With DFT (PBE), we obtain for La2HfTiO7 [Imma] (remark: doubtful: it includes the strain energy of another functional's geometry) a mixing energy relative to La2Hf2O7 and La2Ti2O7 in the Fd-3m structure of 2.934 meV/atom.